glassy InGaZnO4, O atom (bonded to 2 Ga and 1 Zn; 3.55 Å from the defect) at an O vacancy holding one H (charge +1; as H on metal; the missing O was bonded to 1 Ga and 2 Zn; nearest metals Zn at 1.9 Å, Zn at 2.1 Å, Ga at 2.1 Å, Zn at 2.8 Å and In at 3.3 Å)
functional: HSE06 on r²SCAN geometries
remark: such values missed their lab check; a learned potential made the glass; includes a lasting rearrangement of the glass
quadrupole coupling C_Q of ¹⁷O: 2.73 MHz

amorphous SiO2 with 4.1 F per nm², surface Si atom (bonded to F and 3 O, and to N of the adsorbate; 1.4 Å below the adsorbate-free surface's top heavy atom) beside intact adsorbed pyridine, coverage 0.69 per nm²
functional: r²SCAN+rVV10
remark: one small patch, and a learned potential made the glass; the surface is metastable, as it has a lower form
bond length Si-F: 1.60 Å
shortest bond length Si-O: 1.66 Å
longest bond length Si-O: 1.67 Å
bond length Si-N (to the adsorbate): 2.09 Å

step in which adsorbed CH2CHCHCH2O and adsorbed O react to give adsorbed CH2CHCCH2O and adsorbed OH on Ru(10-15)
functional: optB88-vdW//rev-vdW-DF2
remark: the same calculation in rev-vdW-DF2 missed its lab check
activation barrier from the separately adsorbed reactants: 2.02 eV

monoclinic hafnia, Al replacing Hf complexed with N replacing O, charge +1, spin 1/2, on the O site with 3 Hf at a mean 2.08 Å, about C1 symmetry, nucleus: O with 3 Hf at 2.06 to 2.11 Å, 2.62 Å from the atom with the most spin
functional: r²SCAN on HSE06 geometries
remark: this charge is never the stable one; in a test radical the isotropic part was over 25% off the all-electron value
isotropic ¹⁷O hyperfine coupling a: -7.35 MHz
axial ¹⁷O hyperfine coupling b (A∥ = a + 2b): -3.13 MHz

diamond cubic silicon, substitutional N atom complexed with an interstitial O atom, charge 0, spin 1/2, about C1 symmetry, nucleus: Si with 4 Si at 2.35 to 2.36 Å, 5.84 Å from the atom with the most spin
functional: PBEsol on HSE06 geometries
net spin on the atom (in its Voronoi cell): 0.019 electrons